Calculated properties

* MgAs$_2$O$_6$(11$\bar{2}$0) (space group P$\bar{3}$1m), thickness t = 7.2 Å: SCAN+rVV10 electron affinity 5.5 eV
* Cd$_2$SiGeP$_2$As$_2$ (space group P1): DFT-HSE06 theoretical band gap 1.6 eV
* Mg$_2$ZrO$_4$(010) (space group C2/m), thickness t = 8.3 Å: optB86b-vdW (remark: doubtful: it includes the strain energy of another functional's geometry) surface energy 1.6 J/m2
* Cu4O3 (space group I41/amd), Ge substituting for O (site 2 of 2), 8.33% Ge: vdW-DF-cx density of states within about 0.4 eV of the Fermi level 0.469 states/eV per atom, net spin moment of the cell 0.001 μB, largest spin moment on one atom 0.000 μB
* Sb$_2$SSe$_2$ (space group C2/m): r²SCAN+D4 onset of strong absorption (10 per μm) 1.261 eV, reflectance at 589 nm 54.68 %, refractive index at 589 nm 5.216, extinction coefficient at 589 nm 2.720, refractive index at 193 nm 0.990, extinction coefficient at 193 nm 1.603
* Ag$_2$BiO$_3$ (space group Pnn2): r²SCAN+D3(BJ)-ATM formation energy -0.7 eV/atom
* Pb$_5$CdSe$_3$Te$_3$ (space group P3m1), neutral v$_{Te}$ center (site 1 of 3), calculated in a cell of 36 atoms: DFT-r2SCAN theoretical gap between filled and empty levels 0.359 eV
* Cs$_2$Sr$_2$STe$_2$ (space group C2/m): PET-MAD-S 1.6 (machine-learned potential) shear modulus (Hill average) 7.05 GPa, Young's modulus (Hill average) 18.31 GPa, Poisson's ratio (Hill average) 0.300, longitudinal speed of sound in a polycrystal 2.567 km/s, transverse speed of sound in a polycrystal 1.373 km/s, elastic Debye temperature 127.2 K
* Nb$_2$Pd$_9$Sb (space group P4/mmm), neutral v$_{Nb}$ center, calculated in a cell of 24 atoms: DFT-PBEsol density of states within about 0.4 eV of the Fermi level 0.475 states/eV per atom
* Cd$_2$SeTe(100) (space group Pmn2$_1$), thickness t = 4.5 Å: HSE06@PBE ionization potential 6.1 eV
* YTi$_6$Sn$_4$ (space group R$\bar{3}$m): DFT-PBEsol (remark: without LO-TO splitting) highest zone-center phonon 256 cm-1
* Ag$_2$CuAl$_4$ (space group R3m), Sn$_{Al}$ center (next to 3 Ag, 6 Al and 3 Cu), substituted fraction x = 1/16: r²SCAN+rVV10 (remark: doubtful: it includes the strain energy of another functional's geometry) substitution energy 0.7 eV
* PdCuZnAl (space group P4mm), Ga$_{Zn}$ center, substituted fraction x = 1/8: DFT-PBEsol density of states within about 0.4 eV of the Fermi level 0.277 states/eV per atom
* PdNiIn3 (space group P-3m1), (10-10) surface, 11.5 Å film: DFT-r2SCAN work function 4.4 eV
* NiAuSn$_3$ (space group P2$_1$/c): DFT-PBEsol (remark: without LO-TO splitting) highest zone-center phonon 236 cm-1
* CrNbCN (space group R3m), Mo$_{Nb}$ center, substituted fraction x = 1/7: r²SCAN+rVV10 (remark: doubtful) density of states within about 0.4 eV of the Fermi level 0.229 states/eV per atom, spin polarisation near the Fermi level -39.07 %, net spin moment of the cell 13.21 μB, largest spin moment on one atom 2.262 μB